Computed values

compound, space group, case, method, remark, result
x = 1.75 composition of a-SiOₓ modeled by Si40O70, -, "one HF molecule, lowest-energy interstitial site of one cell, centre 2.53 Å from the nearest pristine host atom, shortest contact with the host H···O 1.64 Å", PBE0-D3(BJ) on r²SCAN+rVV10 geometries, not checked against measurements; the glass is a bond-switching model, "solution energy E_sol (gas-phase reference, negative = bound) -0.48 eV"
uncovered (110) surface of GeO2 with the rutile structure, -, "ordered monolayer of the phosphonic acid C18H39O3P (R-PO(OH)2 → RPO3H* + H*, R = octadecyl, H* on a surface anion)", optB88-vdW on rev-vdW-DF2 geometries, "not checked against measurements; sensitive to the slab's thickness; a small difference, which magnifies errors; at one density or more, not every molecule is bonded to the surface; at one density or more, protons moved, so the layer isn't quite the equation's product", energy change per molecule added on taking the packing density from 3.74 to 4.20 per nm² (negative if energy is released) -2.8 eV
ZnInGaO4, "R3m, no. 160", "phosphorus atom occupying an oxygen lattice site (P_O), defect in charge state +1, phosphorus relaxed away from the oxygen site surrounded by 3 Ga and 1 Zn, ordered structural model, phonon scattering by carriers ignored, mean over crystal directions", PBEsol (partly with r²SCAN force constants) + T-matrix and Boltzmann transport, "the same calculation in r2SCAN missed its lab check on dopants that give free carriers; the defect's scattering is probably a little low; the real, disordered material conducts heat much less well", defect density threshold for 50% suppression of κph at T = 300 K 4.8e+20 cm⁻³
α-quartz SiO2(10-10) surface with vicinal silanols at 7.6 per square nanometre, -, "Cl atom (bonded to Al) of intact adsorbed AlCl3, surface concentration Γ = 0.76 nm⁻²", PBEsol ΔSCF on r²SCAN+rVV10 geometries, not checked against measurements, Cl 2p3/2 XPS chemical shift referenced to the Cl atom bonded to Al in the free AlCl3 molecule -1.67 eV
non-crystalline In–Ga–Zn oxide with [In]:[Ga]:[Zn] = 1:4:1, -, "O atom (bonded to 1 In and 3 Ga; 2.76 Å from the defect) at an O vacancy holding one H (charge +1; as H on metal; the missing O was bonded to 3 Ga and 1 Zn; nearest metals Ga at 1.8 Å, Ga at 2.0 Å, Ga at 2.4 Å, Zn at 2.6 Å and Ga at 3.6 Å)", LAK on r²SCAN geometries, such values missed their lab check; a learned potential made the glass, NQCC C_Q for ¹⁷O 3.38 MHz
wurtzite GaN, P63mc, "Au on Ga's site, charge -1, spin 1/2, about C3v symmetry, nucleus: Ga with 4 N at 1.95 to 1.96 Å, 5.19 Å from the atom with the most spin", DFT-HSE06, the isotropic part lacks core polarization, principal value of A(⁶⁹Ga) closest to zero -4.89 MHz; intermediate-magnitude principal value of the ⁶⁹Ga hyperfine tensor -5.69 MHz; ⁶⁹Ga principal hyperfine coupling constant (largest in magnitude) -5.69 MHz
hydrogenated amorphous SiC with 42 atomic percent hydrogen (simulated as Si40C44H60), -, "reaction Si-C + H2S → Si-SH + H-C of one molecule with one Si-C bond, attack at Si in 4-fold C coordination, breaking a typical 1.88 Å bond to C, which has 2 H and 2 Si nearest neighbors and bond angles of 107°, 108° and 111° with that bond", r²SCAN+rVV10, this method missed its lab check on reaction energies; the glass is a bond-switching model, "Gibbs energy of reaction ΔrG (25 °C, all partial pressures 1 bar) 2.36 eV; Gibbs energy of reaction ΔrG (400 °C, all partial pressures 1 bar) 3.02 eV; Gibbs energy of reaction ΔrG (900 °C, all partial pressures 1 bar) 3.87 eV"
Mg at the coincidence-site interface joining Cu(001) to TiN(001), -, "area per solute 0.83 nm², supercell with 13:9 surface cells, rotation angle 33.7°, in-plane strains in TiN of 1.5% and 1.5%", RPBE, "not checked against measurements; an idealized interface, with no sites tried inside the TiN", "segregation energy at the most stable site, relative to a substitutional site in bulk Cu (negative = favorable segregation) -0.64 eV"
diamond-cubic Ge, Fd-3m, "P on Ge's site next to a vacancy of Ge, net spin 1 μB at charge -2 and 0 μB at charge -3", DD-r²SCAN, less sure for a partly filled level; such values missed their lab check, "Eem for electron capture at q = -2 (vertical, if radiative) 0.07 eV; vertical optical ionization energy, electron to the conduction band, initial charge state -3 0.17 eV; vertical emission energy for radiative hole capture at charge state -3 0.54 eV; vertical optical transition energy for hole ionization at q = -2 0.64 eV"
reactant complex (RC) for the insertion reaction AlH(CH3)2 + SiHCl → AlH(SiHClCH3)(CH3) in the gas phase, -, singlet state, ωB97X-D3(BJ), -, ΔS with respect to the free reactants at 298 K and 1 bar -168.0 J/(mol K); additional inter-reactant Al–Cl bond distance 2.27 Å; Mayer bond order of the additional Al–Cl bond between the two reactants 0.65; additional inter-reactant H–Si bond distance 1.63 Å; Mayer bond order of the additional H–Si bond between the two reactants 0.60; Hirshfeld fragment charge (first reactant) 0.04 e
m-HfO2(-111) surface without adsorbates, -, "band of the antisymmetric Hf-O stretch of O bonded to four Hf (mixed with the antisymmetric Hf-O stretch of O bonded to three Hf; one mode per cell) at the reacting site after the step HfCl4 → HfCl3* + Cl*, cell area 1.3 nm²", r²SCAN+rVV10, the product may have lower forms, avg. bond length (stretching bonds) 2.230 Å; Cartesian IFC between the bonded atoms in the bond direction 3.0 eV/Å²
bare AlN(10-10), -, "etch step CCl4(g) → CCl3 (on 2 Al) + Cl (on 1 Al), where the CCl3 is held only through its Cl, with no bond from its C to the surface (CCl4 breaking its C-Cl bond), 0.93 nm² cell", RPBE//r²SCAN+rVV10, not checked against measurements, activation energy from the adsorbed state 0.26 eV; ΔE‡ measured from the separated reactants 0.19 eV
Si dangling bond (backed by three N) with P in place of the Si near the interface of SiO2 on Si3N4 (model 2), -, "2.3 Å deep in a-Si3N4, measured from interface 1", DFT-r2SCAN, one site in one model; a metastable level in HSE06; the defect moves or rebonds away from this site; its depth differs with its charge; the same calculation in HSE06 missed its lab check, (-1/-2) charge transition level above the VBM of amorphous Si3N4 2.28 eV
the gas-phase reaction Zn(acac)2(NH3) → Zn(acac)2 + NH3, -, acac: acetylacetonato, ωB97M-V//PBE0-D3(BJ), not checked against measurements, ΔG_rxn at 298 K and 1 bar 0.0 kJ mol⁻¹; ΔG_rxn at 500 K and 1 bar -25 kJ mol⁻¹
Si2H6* → SiH3SiH2* + H* step on NiSi(111) with Ni/Si termination and a dmap precoverage of 1.9 nm⁻², -, "1.54 nm² cell, dmap: 1-dimethylamino-2-propoxide", optB88-vdW//rev-vdW-DF2, not checked against measurements; an adsorbed state may be short-lived; the layer rearranges into a lower form than its reference; the layer has a lower arrangement that the search missed, reaction energy with each species adsorbed separately -1.25 eV
"short-circuited metal-insulator-metal stack (metal: Pt(111), insulator: wurtzite Al0.67Sc0.33N(0001))", -, "8 cation planes thick, ordered alloy with zigzag chains of the rarer cation, fcc Pt strained to fit the film, abrupt single-domain model, with Hf in place of all the outermost cations at its top interface, polarized away from the top interface, at the interface that the polarization points away from", r²SCAN+rVV10, not checked against measurements; the film reconstructed here, "areal density of Hf(film)–Pt(electrode) contacts 10.9 per nm²; minimum Hf(film)–Pt(electrode) interatomic distance d_min 2.79 Å; average Hf–Pt contact length (Hf in the film, Pt in the electrode) 2.83 Å"